Computed values

[r2SCAN] Be2N3P (Cmc21): effective LO phonon energy ħω_LO = 130 meV